First-principles data

Crystal  Space group  System  Theory  Remark  Result
Nb2CrRu  P4/mmm  -  HSE06  -  calculated band gap Eg 0.00 eV
cubic Hf3N4  I-43d  Ba substituting for Hf, 1 in 12  r2SCAN+rVV10  -  substitutional energy 6.44 eV
Fr2Na3Br5  No. 12  -  PET-MAD-S 1.6 (machine-learned potential)  -  mean atomic volume 36.2 Å³ per atom
HfZr2TiS8  No. 3  two-dimensional (2D) nanosheet, 1 monolayer  HSE06+D3  -  avg. NN distance rNN 2.480 Å; out-of-plane distance between the outermost atoms 2.914 Å; a 6.217 Å; b lattice parameter 7.187 Å
In5GaP2Sb4  No. 25  Mg-on-In substitution (site 4 of 5), substitution level 1/10  rMS-RPBEl  doubtful  total spin moment ms of the cell 0.112 μB; maximum site-projected spin moment 0.019 μB
HoPdBi  No. 216  -  PBEsol  -  electronic density of states near the Fermi level (within about 0.4 eV) 1.934 states/eV per atom; spin polarisation near the Fermi level -80.33 %; maximum site-projected spin moment 3.635 μB
Y3N2(11-20) slab  No. 166  5.2 Å thick film  GAM  -  vacuum work function 2.77 eV
Co10CuNi  No. 8  -  MACE-MPA-0 (machine-learned potential)  -  aggregate shear-wave velocity VS 3.138 km s⁻¹; θD from elastic constants 469.6 K
Ca5S4Se(110) slab  No. 12  7.6 Å thick film  HSE12s  -  calculated band gap Eg 2.94 eV
RuAsO4  No. 109  neutral As vacancy defect, 24 atoms per supercell  WC  -  electronic density of states near the Fermi level (within about 0.4 eV) 0.410 states/eV per atom
Hf3Te2Se4  No. 6  -  MACE-MPA-0 (machine-learned potential)  doubtful: it includes the strain energy of another functional's geometry  energy of mixing ΔE_mix (reference states: HfSe2 and HfTe2, both in space group R-3m) 1.943 meV/atom
LaSb2(100) slab  No. 129  9.0 Å thick film  HSE06  doubtful: it includes the strain energy of another functional's geometry  surface energy σ 0.48 J/m^2
orthorhombic SiSe2  -  Pd-on-Si substitution, substitution level 1/16  r2SCAN+D3(BJ)  -  a 5.948 Å; b lattice parameter 9.557 Å; cell parameter along the c axis 5.892 Å; doped-site bond distance d_avg, averaged over the 4 nearest neighbours 2.425 Å; lattice volume change on a per-atom basis -0.641 %
TaWS3Se  No. 6  Sb-on-S substitution (site 6 of 6), substitution level 1/12  r2SCAN+D3(BJ)  doubtful: the cells may differ in a second way, such as a distortion that only some of them made, so their differences needn't come from the stated change  electronic density of states near the Fermi level (within about 0.4 eV) 0.419 states/eV per atom
CdHg3Se4  No. 31  P-on-Se substitution (site 1 of 3), substitution level 1/16  PBEsol  doubtful  total spin moment ms of the cell 0.453 μB; maximum site-projected spin moment 0.060 μB
TaSiTe  P4/nmm  sheet, 2 layers  optB88-vdW  -  vacuum work function 4.32 eV